First-principles data

Calculations on C16H6F4N2O2 in P21/c with HSE06+D3(BJ) yield a minimum optical phonon frequency ω_min at the Γ point (imaginary modes negative) of 38.01 1/cm.
Calculations on CO2-III (+2.25% (010) biaxial strain) with PET-MAD-S 1.6+D3(BJ) (machine-learned potential) yield a minimum optical phonon frequency ω_min at the Γ point (imaginary modes negative) of 49.18 1/cm.
Calculations on Co5Mg2O7 in Imm2 with PET-OMat-S (machine-learned potential) yield a minimum optical phonon frequency ω_min at the Γ point (imaginary modes negative) of 60.23 1/cm.
Calculations on Mo17O47 in P2/m with MACE-MPA-0 (machine-learned potential) yield a minimum optical phonon frequency ω_min at the Γ point (imaginary modes negative) of -163.7 1/cm.
With SevenNet-l3i5+D3(BJ) (machine-learned potential), we obtain for Br6C18 in Fdd2 a minimum optical phonon frequency ω_min at the Γ point (imaginary modes negative) of 10.05 1/cm.
Calculations on FeTa7 in Im-3m with DFT-PBEsol yield a minimum optical phonon frequency ω_min at the Γ point (imaginary modes negative) of 72.45 1/cm.
Calculations on Rh4Ir6NiRu in P-1 with PET-OMat-S (machine-learned potential) yield a minimum optical phonon frequency ω_min at the Γ point (imaginary modes negative) of 105.2 1/cm.
Calculations on Be4Mg2Se3Te3 in P3m1 with PET-OMat-S (machine-learned potential) yield a minimum optical phonon frequency ω_min at the Γ point (imaginary modes negative) of 26.74 1/cm.